Simulation summary

- MgZn5Se2Te4 (P3m1), +2.4% biaxial strain in the (0001) plane, other dimensions held: HSE06 average nearest-neighbor distance ⟨d_NN⟩ 2.618 Å, min. Se–1NN distance 2.490 Å, longest Se bond length in the first coordination shell 2.619 Å
- monoclinic AsRuSe (#14), on the lattice of FeAsSe: HSE06 average nearest-neighbor distance ⟨d_NN⟩ 2.352 Å, average Ru-site bond length (6 nearest neighbors) 2.367 Å
- rhombohedral PSe₂Sn₂ (#166), +1.6% uniaxial strain along [11-20], other dimensions held: r²SCAN+D3(BJ) average nearest-neighbor distance ⟨d_NN⟩ 2.718 Å, min. Sn–1NN distance 2.709 Å, longest Sn bond length in the first coordination shell 2.776 Å
- CsK3S2 (P-4m2), on the lattice of CsRb3S2: PBEsol average nearest-neighbor distance ⟨d_NN⟩ 3.347 Å, average K-site bond length (4 nearest neighbors) 3.347 Å
- orthorhombic MgSe₄Sn₂Sr (#65), +3% biaxial strain in the (100) plane, other dimensions held: r2SCAN average nearest-neighbor distance ⟨d_NN⟩ 2.969 Å, min. Sn–1NN distance 3.029 Å, longest Sn bond length in the first coordination shell 3.070 Å
- TaTiSi3C5 (Cm), +2% uniaxial strain along [001], other dimensions held: r2SCAN average nearest-neighbor distance ⟨d_NN⟩ 1.931 Å, min. Ta–1NN distance 2.071 Å, longest Ta bond length in the first coordination shell 2.094 Å
- ilmenite-type magnesium metagermanate (#148), -1.5% uniaxial strain along [1-100], other dimensions held: HSE06 average nearest-neighbor distance ⟨d_NN⟩ 1.879 Å, min. O–1NN distance 1.846 Å, longest O bond length in the first coordination shell 2.172 Å
- monoclinic yttrium sulfide (#11), on the lattice of Bi2S3: PBEsol average nearest-neighbor distance ⟨d_NN⟩ 2.688 Å, average Y-site bond length (6 nearest neighbors) 2.785 Å
- tetragonal Al₃Cu₄ (#139), +1% uniaxial strain along [001], other dimensions held: r2SCAN average nearest-neighbor distance ⟨d_NN⟩ 2.528 Å, min. Al–1NN distance 2.504 Å, longest Al bond length in the first coordination shell 3.100 Å
- MoVPt2S8 (P2), on the lattice of MoVPt2Se8: r²SCAN+rVV10 average nearest-neighbor distance ⟨d_NN⟩ 2.350 Å, average S-site bond length (3 nearest neighbors) 2.442 Å
- tetragonal CuLu₂O₄ (#139), on the lattice of Gd2CuO4: PBEsol average nearest-neighbor distance ⟨d_NN⟩ 2.104 Å, average Lu-site bond length (4 nearest neighbors) 2.235 Å
- Zr3Te2 (I4/mmm), +3% biaxial strain in the (001) plane, other dimensions held: r²SCAN+D3(BJ) average nearest-neighbor distance ⟨d_NN⟩ 2.983 Å, min. Te–1NN distance 2.979 Å, longest Te bond length in the first coordination shell 2.990 Å
- trigonal MoO₆SrTe (#149), on the lattice of SrMnTeO6: PBEsol average nearest-neighbor distance ⟨d_NN⟩ 1.986 Å, average Mo-site bond length (6 nearest neighbors) 1.919 Å
- ZnCdSe4 (P21/c), +4.5% shear strain between [001] and [010]: HSE06 average nearest-neighbor distance ⟨d_NN⟩ 2.476 Å, min. Se–1NN distance 2.350 Å, longest Se bond length in the first coordination shell 2.845 Å
- In2Ga2ZnCuO8 (Pm), +2% uniaxial strain along [010], other dimensions held: r2SCAN average nearest-neighbor distance ⟨d_NN⟩ 1.983 Å, min. O–1NN distance 1.929 Å, longest O bond length in the first coordination shell 2.234 Å
- monoclinic AuIn₄P₂ (#12), on the lattice of AuSn4P2: r2SCAN average nearest-neighbor distance ⟨d_NN⟩ 2.625 Å, average In-site bond length (first coordination sphere) 2.791 Å
- Au3Pd (I4/mmm), on the lattice of Au3Cu: r2SCAN average nearest-neighbor distance ⟨d_NN⟩ 2.828 Å, average Pd-site bond length (12 nearest neighbors) 2.837 Å
- monoclinic MoReS₂Te₂ (#8), +3.6% shear strain between [001] and [010]: r²SCAN+D3(BJ) average nearest-neighbor distance ⟨d_NN⟩ 2.482 Å, min. Mo–1NN distance 2.397 Å, longest Mo bond length in the first coordination shell 2.747 Å
- tetragonal Al₂Ca₂Zn₅ (#123), on the lattice of Ca2Ag5Al2: r2SCAN average nearest-neighbor distance ⟨d_NN⟩ 2.751 Å, average Zn-site bond length (first coordination sphere) 2.898 Å
- LaPtPdIn2 (P4/nmm), +2.25% shear strain between [110] and [001]: PBEsol (remark: doubtful) average nearest-neighbor distance ⟨d_NN⟩ 2.782 Å, min. Pt–1NN distance 2.665 Å, longest Pt bond length in the first coordination shell 2.803 Å
- rhombohedral In₂MgZn (#166), on the lattice of AgZnIn2: r2SCAN average nearest-neighbor distance ⟨d_NN⟩ 2.860 Å, average Mg-site bond length (12 nearest neighbors) 3.149 Å
- monoclinic ruthenium monosilicide (#14), on the lattice of FeSi: r2SCAN average nearest-neighbor distance ⟨d_NN⟩ 2.274 Å, average Ru-site bond length (13 nearest neighbors) 2.537 Å
- SrN (C2/m), +4.5% shear strain between [100] and [010]: r2SCAN average nearest-neighbor distance ⟨d_NN⟩ 2.224 Å, min. N–1NN distance 1.219 Å, longest N bond length in the first coordination shell 2.637 Å
- tetragonal O₅SW₂ (#99), +2.4% shear strain between [001] and [110]: HSE06 average nearest-neighbor distance ⟨d_NN⟩ 1.867 Å, min. O–1NN distance 1.694 Å, longest O bond length in the first coordination shell 1.896 Å